DFT results

| Compound | Symmetry | System | Functional | Remark | Result |
|---|---|---|---|---|---|
| atomic F overlayer on IrSi(011) with Si termination | - | axes b < a < c, 5.1 F atoms/nm² | RPBE on rescaled rev-vdW-DF2 geometries | the same calculation in rev-vdW-DF2 missed its lab check on pure metals | mean adsorption energy per F atom (F taken from gaseous HF minus ½ H2, negative if exothermic) -1.39 eV |
| a single Pt adatom on Ir(111) under 1.5% of biaxial tension | - | - | RPBE | the same calculation in r2SCAN+rVV10 missed its lab check on metal adatoms | adsorption energy from the free atom (negative if bound) -4.263 eV |
| clean Al(111) | - | ordered monolayer of the sulfonic acid C18H38O3S (R-SO3H → RSO3* + ½ H2, R = octadecyl) | r²SCAN+rVV10 on rev-vdW-DF2 geometries | not checked against measurements; a thicker slab binds a little more weakly; a small difference, which magnifies errors | reaction energy per added molecule (on going from 3.63 to 4.15 per nm², negative if favourable) -3.3 eV; reaction energy per added molecule (on going from 4.15 to 4.84 per nm², negative if favourable) -3.2 eV |
| cleavage of the Si–Si bond in the Si cluster model SiH(SiH3)2-SiH3 by aqueous F⁻ | - | 4 additional explicit water molecules, 1 M etchant, associative pathway, not the lowest path found | ωB97M-V/SMD//B3LYP-D4 | this method missed its lab check | Gibbs energy barrier at 25 °C (largest rise from the reactants or any minimum reached first) 110.1 kJ/mol |
| the gas-phase protolysis MoO2F2 + CH3CH(CH3)OH → MoO2(CH3CH(CH3)O)F + HF | - | - | r²SCAN-D4//ωB97X-D3(BJ) | the same calculation in ωB97M-V missed its lab check on activation energies; the saddle lies below the separated products | activation enthalpy at 298 K (from separated reactants, singlet path) -9.1 kJ/mol |
| GaN (P63mc) with Sn on 6.25% of the N sites (2.7×10²¹ cm⁻³) | - | periodic array of neutral dopants, at the undoped r2SCAN lattice, no spin-orbit coupling | TASK on r²SCAN geometries | not checked against measurements | computed mean energy of the third-lowest majority-spin impurity band in the gap (above the valence band edge) 2.39 eV; computed bottom of the third-lowest majority-spin impurity band in the gap (above the valence band edge) 1.55 eV; computed top of the third-lowest majority-spin impurity band in the gap (above the valence band edge) 3.07 eV; filling of the third-lowest majority-spin impurity band in the gap 80 %; share on Sn of the third-lowest majority-spin impurity band in the gap 36 %; share on Sn's neighbors of the third-lowest majority-spin impurity band in the gap 27 % |
| hexagonal La2O3 | P-3m1, #164 | v_La–Si_La center, charge -1, spin 1/2, about C1 symmetry, nucleus: O with 1 O at 2.40 Å and 4 La at 2.40 to 2.51 Å, 2.4 Å from the atom with the most spin | HSE06 | this charge is never the stable one | net p spin on the atom (in its PAW sphere) 0.215 electrons |
| Si4O5N2/Si(001) interface | - | Si atom (bonded to 2 O at 1.63 Å and 2 Si at 2.32 to 2.36 Å; bonded to the added O; 1.1 Å into the Si from the interface) at a regular Si-Si bond with added O (charge 0; 0.9 Å into the Si from the interface) in a stack | PBEsol ΔSCF on HSE06 geometries | atoms' shifts narrowly missed their lab check; one small model of the interface; the frozen core made Si's shifts 12% too large in test molecules | core-level Si 2p binding-energy shift (relative to the mean line inside the Si without the defect) 1.46 eV; initial-state part of the Si 2p shift (relative to the mean line inside the Si without the defect) 0.77 eV; final-state (screening) part of the Si 2p shift (relative to the mean line inside the Si without the defect) 0.69 eV |